Simulation summary

crystal & symmetry & system & functional & remark & result \\
\hline
amorphous SiO2 of low density & - & one H2O molecule & transition-state theory on rev-vdW-DF2 on r²SCAN+rVV10 geometries & not checked against measurements; the glass is a bond-switching model; uncertain by an order of magnitude or more; a real film may be far more permeable; in some cells what the saddle joins is unconfirmed, or a lower path may be missing, or the top is approximate, as no saddle converged, or one of the path's saddles is unconfirmed, so the barrier may be too low & lg P at 200 °C (permeability P in mol/(m·s·Pa), dilute permeant, median over 5 cells) -12.6; lg P at 400 °C (permeability P in mol/(m·s·Pa), dilute permeant, median over 5 cells) -12.9; lg P at 900 °C (permeability P in mol/(m·s·Pa), dilute permeant, median over 5 cells) -13.1 \\
dissociation of adsorbed SiH$_{2}$F$_{2}$ into adsorbed SiHF$_{2}$ and H on the Co/Si-terminated CoSi(100) surface & - & - & harmonic transition-state theory on optB88-vdW//rev-vdW-DF2 & the same calculation in rev-vdW-DF2 missed its lab check on barriers; it probably has a faster way to split & base-10 logarithm of the forward reaction rate constant in s⁻¹ at 200 °C 10.1; base-10 logarithm of the forward reaction rate constant in s⁻¹ at 300 °C 10.6; base-10 logarithm of the forward reaction rate constant in s⁻¹ at 400 °C 10.9; log10 of the backward rate constant in site⁻¹ s⁻¹ at 300 °C and unit coverages 10.3; log10 of the probability of reaction per surface impingement from the gas at 300 °C 0.0 \\
ScAl7N8 & Cm & interstitial H, an ordered alloy, in the growth that favours it most, with chemical potentials relative to the elements of -0.71 eV for H & r²SCAN with HSE06 band edges & a lower state may be missing; not checked against measurements & charge-state +1 formation energy (E$_{F}$ at the VB maximum) -1.11 eV; charge-state -1 formation energy (E$_{F}$ at the VB maximum) 5.55 eV; formation energy with the Fermi level at midgap 1.56 eV \\
single aluminum adatom on a bare RuAl(110) surface & - & - & RPBE & the same calculation in r2SCAN+rVV10 missed its lab check on metal adatoms & energy change on adsorbing an isolated atom on the surface (negative if bound) -3.769 eV \\